First-principles data

SnPbSeTe in C2 by r²SCAN -> average bond length from Pb to its 6 closest atoms 3.193 Å, average bond length from Sn to its 6 closest atoms 3.168 Å
dilead trioxide in No. 14 by r²SCAN -> average bond length from Pb to its 6 closest atoms 2.422 Å
Br4 Ca3 Pb1 Te2 in No. 6 by r2SCAN+rVV10 -> average bond length from Pb to its 6 closest atoms 3.139 Å, average bond length from Ca to its 6 closest atoms 3.043 Å
Pb2 S1 Se1 in No. 12 by r²SCAN -> average bond length from Pb to its 6 closest atoms 3.039 Å